DFT results

Na2CoSnO4 (C2/m) by PBE → volume 11.8 Å³ per atom